Crystal & System & Functional & Remark & Standard free energy change ΔG° at 25 °C [kJ mol⁻¹] \\
\hline
aqueous conversion of [In(OH)(H2O)5]²⁺ (octahedral, singlet) to [In(OH)(H2O)6]²⁺ (pentagonal bipyramidal, singlet) & equation balanced using liquid H2O & ωB97M-V/SMD//B3LYP-D4 with 12 explicit outer waters and a learned potential's vibrations & not checked against measurements; unsure by about 10 kJ/mol & 24.0 \\
aqueous conversion of [Fe(NH3)5(H2O)]²⁺ (octahedral, quintet) to [Fe(NH3)5]²⁺ (trigonal bipyramidal, quintet) & equation balanced using liquid H2O & r2SCAN-D4/SMD//B3LYP-D4 with no outer waters & not checked against measurements & 6.1 \\
the aqueous conversion of [MoCl(OH)5]²⁻ (octahedral, triplet) to [MoOCl(OH)3]²⁻ (trigonal bipyramidal, singlet) & balanced by liquid water & PBE0-D3(BJ)/SMD//B3LYP-D4 with no outer waters & not checked against measurements & 17.4 \\
aqueous conversion of [Hg(C3H4N2)(H2O)5]²⁺ (distorted octahedral, singlet, ligand bound by 1 ring N, protonated at ring N) to [Hg(C3H4N2)(H2O)3]²⁺ (seesaw, singlet, ligand bound by 1 ring N, protonated at ring N) & balanced by liquid water; ligand, in any protonation state: pyrazole & LC-ωPBE-D3(BJ)/SMD//B3LYP-D4 with no outer waters & not checked against measurements & -6.8 \\
aqueous conversion of [CuO(H2O)4]⁺ (square pyramidal, triplet) to [Cu(OH)2(H2O)2]⁺ (square planar, singlet) & equation balanced using liquid H2O & ωB97M-V/SMD//B3LYP-D4 with no outer waters & not checked against measurements & 29.6 \\
the aqueous conversion of [TiO(C2H3O2)(H2O)4]⁺ (pentagonal bipyramidal, singlet, ligand bound by 2 carboxyl O) to [TiO(C2H4O2)(OH)(H2O)3]⁺ (octahedral, singlet, ligand bound by 1 carboxyl O, protonated at carboxyl O) & balanced by liquid water; ligand, in any protonation state: acetate & ωB97M-V/SMD//B3LYP-D4 with 12 explicit outer waters and a learned potential's vibrations & not checked against measurements; unsure by about 10 kJ/mol & 25.0 \\
aqueous conversion of [ZrF(OH)2(H2O)4]⁺ (pentagonal bipyramidal, singlet) to [ZrF(OH)2(H2O)5]⁺ (dodecahedral, singlet) & equation balanced using liquid H2O & ωB97M-V/SMD//B3LYP-D4 with no outer waters & not checked against measurements & 20.3 \\
aqueous conversion of [Hf(C2O4)(OH)3(H2O)]⁻ (distorted octahedral, singlet, ligand bound by 2 carboxyl O) to [Hf(C2O4)(OH)3]⁻ (trigonal bipyramidal, singlet, ligand bound by 2 carboxyl O) & balanced by liquid water; ligand, in any protonation state: oxalate & LC-ωPBE-D3(BJ)/SMD//B3LYP-D4 with no outer waters & not checked against measurements & 17.5 \\
the aqueous conversion of [Co(C2O4)2(H2O)2]²⁻ (octahedral, quartet, ligand bound by 4 carboxyl O) to [Co(C2O4)2(H2O)3]²⁻ (octahedral, quartet, ligand bound by 3 carboxyl O) & balanced by liquid water; ligand, in any protonation state: oxalate & ωB97M-V/SMD//B3LYP-D4 with no outer waters & not checked against measurements & 29.4 \\
aqueous conversion of [Fe(C2H3O2)2(H2O)4]⁺ (octahedral, sextet, ligand bound by 2 carboxyl O) to [Fe(C2H3O2)2(H2O)3]⁺ (octahedral, sextet, ligand bound by 3 carboxyl O) & balanced by liquid water; ligand, in any protonation state: acetate & LC-ωPBE-D3(BJ)/SMD//B3LYP-D4 with no outer waters & not checked against measurements & -0.7 \\
aqueous conversion of [Cd(C3H3N2)(H2O)5]⁺ (octahedral, singlet, ligand bound by 1 ring N) to [Cd(C3H4N2)(OH)(H2O)3]⁺ (square pyramidal, singlet, ligand bound by 1 ring N, protonated at ring N) & balanced by liquid water; ligand, in any protonation state: pyrazole & LC-ωPBE-D3(BJ)/SMD//B3LYP-D4 with no outer waters & not checked against measurements & -5.9 \\
aqueous conversion of [Co(C3H10N2)(H2O)4]²⁺ (octahedral, quartet, ligand bound by 2 amine N) to [Co(C3H10N2)(H2O)3]²⁺ (trigonal bipyramidal, quartet, ligand bound by 2 amine N) & balanced by liquid water; ligand, in any protonation state: 1,3-diaminopropane & PBE0-D3(BJ)/SMD//B3LYP-D4 with no outer waters & not checked against measurements & 7.5 \\
aqueous conversion of [HfCl2(OH)3(H2O)]⁻ (octahedral, singlet) to [HfCl2(OH)3(H2O)2]⁻ (pentagonal bipyramidal, singlet) & equation balanced using liquid H2O & r2SCAN-D4/SMD//B3LYP-D4 with no outer waters & not checked against measurements & 30.2 \\
aqueous conversion of [Cd(C2O4)(H2O)4] (octahedral, singlet, ligand bound by 2 carboxyl O) to [Cd(C2O4)(H2O)3] (trigonal bipyramidal, singlet, ligand bound by 2 carboxyl O) & balanced by liquid water; ligand, in any protonation state: oxalate & ωB97M-V/SMD//B3LYP-D4 with no outer waters & not checked against measurements & 5.8 \\
aqueous conversion of [Pb(C3H2O4)(H2O)3] (distorted seesaw, singlet, ligand bound by 1 carboxyl O) to [Pb(C3H2O4)(H2O)] (trigonal pyramidal, singlet, ligand bound by 2 carboxyl O) & balanced by liquid water; ligand, in any protonation state: malonate & LC-ωPBE-D3(BJ)/SMD//B3LYP-D4 with no outer waters & not checked against measurements & -21.4 \\
aqueous conversion of [Co(C6H5O7)(OH)(H2O)2]²⁻ (octahedral, quartet, ligand bound by 1 alcohol OH and 2 carboxyl O, protonated at coordinated alcohol O) to [Co(C6H5O7)(OH)(H2O)]²⁻ (trigonal bipyramidal, quartet, ligand bound by 1 alcohol OH and 2 carboxyl O, protonated at coordinated alcohol O) & balanced by liquid water; ligand, in any protonation state: citrate & ωB97M-V/SMD//B3LYP-D4 with 12 explicit outer waters and a learned potential's vibrations & not checked against measurements; unsure by about 10 kJ/mol & 3.0 \\
aqueous conversion of [Fe(NH3)5(H2O)]²⁺ (octahedral, quintet) to [Fe(NH3)5(H2O)]²⁺ (octahedral, singlet) & - & ωB97M-V/SMD//B3LYP-D4 with no outer waters & not checked against measurements & 52.9 \\
aqueous conversion of [MoO3(C2H4NO2)]⁻ (distorted trigonal bipyramidal, singlet, ligand bound by 1 O on N and 1 carbonyl O, protonated at amide N) to [MoO3(C2H4NO2)(H2O)]⁻ (octahedral, singlet, ligand bound by 1 O on N and 1 carbonyl O, protonated at amide N) & balanced by liquid water; ligand, in any protonation state: acetohydroxamate & PBE0-D3(BJ)/SMD//B3LYP-D4 with no outer waters & not checked against measurements & 19.0 \\
aqueous conversion of [SiF3(OH)(H2O)2] (octahedral, singlet) to [SiF3(OH)] (tetrahedral, singlet) & equation balanced using liquid H2O & ωB97M-V/SMD//B3LYP-D4 with 12 explicit outer waters and a learned potential's vibrations & not checked against measurements; unsure by about 10 kJ/mol & 25.0 \\
aqueous conversion of [Y(C2O4)(H2O)7]⁺ (tricapped trigonal prismatic, singlet, ligand bound by 2 carboxyl O) to [Y(C2O4)(H2O)6]⁺ (square antiprismatic, singlet, ligand bound by 2 carboxyl O) & balanced by liquid water; ligand, in any protonation state: oxalate & r2SCAN-D4/SMD//B3LYP-D4 with no outer waters & not checked against measurements & -15.2 \\
aqueous conversion of [Zn(C2H3N4)(H2O)5]⁺ (octahedral, singlet, ligand bound by 1 ring N) to [Zn(C2H4N4)(OH)(H2O)3]⁺ (trigonal bipyramidal, singlet, ligand bound by 1 ring N, protonated at ring N) & balanced by liquid water; ligand, in any protonation state: 3-amino-1,2,4-triazole & LC-ωPBE-D3(BJ)/SMD//B3LYP-D4 with no outer waters & not checked against measurements & -21.4 \\
aqueous conversion of [WO2(C4H3O6)(OH)(H2O)]²⁻ (octahedral, singlet, ligand bound by 1 alcohol O and 1 carboxyl O, protonated at alcohol O) to [WO2(C4H3O6)(OH)]²⁻ (octahedral, singlet, ligand bound by 1 alcohol O and 2 carboxyl O, protonated at alcohol O) & balanced by liquid water; ligand, in any protonation state: L-tartrate & ωB97M-V/SMD//B3LYP-D4 with 12 explicit outer waters and a learned potential's vibrations & not checked against measurements; unsure by about 10 kJ/mol & 11.0 \\
aqueous conversion of [CuF3(H2O)]⁻ (square planar, doublet) to [CuF3(H2O)2]⁻ (square pyramidal, doublet) & equation balanced using liquid H2O & ωB97M-V/SMD//B3LYP-D4 with no outer waters & not checked against measurements & 2.9 \\